Q: What does GGA-PBEsol give for substitutional Si on the Bi site (SiBi) in a sheet of bismuth telluride (Si doping level: 7.14%)?
A: The net spin moment of the cell is 0.999 μB and the largest spin moment on one atom is 0.135 μB.